{"formula": "Ir(Me-amd)(CO)2* → Ir(CH3NC(CH3)NCH2)(CO)2* + H* on Ir(111) with 5.6 NH nm⁻² preadsorbed", "case": "1.61 nm² cell, Me-amd: N,N'-dimethylacetamidinate", "xc": "harmonic transition-state theory on optB88-vdW//rev-vdW-DF2", "remark": "the same calculation in rev-vdW-DF2 missed its lab check on clean surfaces' barriers; the layer has a lower arrangement that the search missed; the layer rearranges into a higher form than its reference, and a lower one may exist; the search may have missed a lower arrangement of the layer; may be too fast, as any rise to the separated fragments isn't counted", "log10 of the forward rate constant in s⁻¹ at 200 °C": 4.4, "log10 of the forward rate constant in s⁻¹ at 300 °C": 5.8, "log10 of the forward rate constant in s⁻¹ at 400 °C": 6.8, "log10 of the reactive uptake coefficient at 300 °C, excluding site blocking by the layer": 0.0}
{"formula": "reaction Rh(C2H4)2(Cp)* + O* → Rh(C2H4)2* + cyclo[CH(O)CHCHCHCH]* on Rh(111) precovered with 10.2 O per nm²", "case": "supercell area of 1.57 nm²", "xc": "harmonic transition-state theory on rev-vdW-DF2", "remark": "this method missed its lab check on clean surfaces' barriers; includes a transfer of charge that depends on the cell, and is probably overstated; only an estimate, as no saddle converged; may be too fast, as any rise to the separated fragments isn't counted", "log10 of the forward rate constant in site⁻¹ s⁻¹ at 200 °C and unit coverages": -2.3, "log10 of the forward rate constant in site⁻¹ s⁻¹ at 300 °C and unit coverages": 0.5, "log10 of the forward rate constant in site⁻¹ s⁻¹ at 400 °C and unit coverages": 2.5}
{"formula": "dissociation of RuH2(PF3)4* into RuH(PF3)4* and H* on the Al-terminated RuAl(100) surface precovered with 14.9 Al atoms/nm²", "case": "supercell area of 1.61 nm²", "xc": "harmonic transition-state theory on rev-vdW-DF2", "remark": "this method missed its lab check on clean surfaces' barriers; the layer is metastable; may be too fast, as any rise to the separated fragments isn't counted", "log10 of the forward rate constant in s⁻¹ at 200 °C": 11.5, "log10 of the forward rate constant in s⁻¹ at 300 °C": 11.8, "log10 of the forward rate constant in s⁻¹ at 400 °C": 12.0, "log10 of the reactive sticking probability at 300 °C": -1.0}
{"formula": "the reaction Ru(cymene)(tmm)* + O* → Ru(cyclo[C(CH(CH3)2)CHCHC(CH2)CHCH])(tmm)* + OH* on Ru(0001) precovered with 5.0 O per nm²", "case": "1.59 nm² cell, cymene: p-cymene, tmm: trimethylenemethane", "xc": "harmonic transition-state theory on RPBE//rev-vdW-DF2", "remark": "may be too fast, as any rise to the separated fragments isn't counted", "log10 of the forward rate constant in site⁻¹ s⁻¹ at 200 °C and unit coverages": 2.0, "log10 of the forward rate constant in site⁻¹ s⁻¹ at 300 °C and unit coverages": 4.0, "log10 of the forward rate constant in site⁻¹ s⁻¹ at 400 °C and unit coverages": 5.4}
{"formula": "reaction Mo((CH3)3CN)2Cl2* → Mo((CH3)3CN)Cl2* + (CH3)3CN* on Mo(110) precovered with 14.3 Zn per nm²", "case": "supercell area of 1.75 nm²", "xc": "harmonic transition-state theory on RPBE//rev-vdW-DF2", "remark": "an adsorbed state may be short-lived; the barrier may be far too high, as the top wasn't joined to the reactant; no saddle, as the path falls straight to the products; may be too fast, as any rise to the separated fragments isn't counted; the reactant is unbound in this method, so this means little", "log10 of the forward rate constant in s⁻¹ at 200 °C": -1.0, "log10 of the forward rate constant in s⁻¹ at 300 °C": 1.3, "log10 of the forward rate constant in s⁻¹ at 400 °C": 2.9}
{"formula": "reaction AlH3(N(CH3)3)* → AlH2(N(CH3)3)* + H* on Al-terminated θ-CuAl2(001) precovered with 21.9 Cu per nm²", "case": "supercell area of 1.46 nm²", "xc": "harmonic transition-state theory on optB88-vdW//rev-vdW-DF2", "remark": "the same calculation in rev-vdW-DF2 missed its lab check on clean surfaces' barriers; the surface itself rearranges; the layer rearranges into a lower form than its reference; an adsorbed state may be short-lived; it may split as it lands; the layer has a lower arrangement that the search missed; counts from the reactant's rearranged layer; the layer is metastable; may be too fast, as any rise to the separated fragments isn't counted", "log10 of the forward rate constant in s⁻¹ at 200 °C": 12.3, "log10 of the forward rate constant in s⁻¹ at 300 °C": 12.4, "log10 of the forward rate constant in s⁻¹ at 400 °C": 12.5}
{"formula": "Al(CH2CHCH2)I* dissociation to AlI* + CH2CHCH2* on NiAl(100)-Al", "xc": "harmonic transition-state theory on optB88-vdW//rev-vdW-DF2", "remark": "the same calculation in rev-vdW-DF2 missed its lab check on barriers; the saddle has no imaginary mode on a rigid slab; the barrier may be too low, as DFT didn't follow the whole path", "log10 of the forward rate constant in s⁻¹ at 200 °C": 10.1, "log10 of the forward rate constant in s⁻¹ at 300 °C": 10.5, "log10 of the forward rate constant in s⁻¹ at 400 °C": 10.8, "300 °C reverse rate constant per site at unit coverages, log10(k/s⁻¹)": 4.4}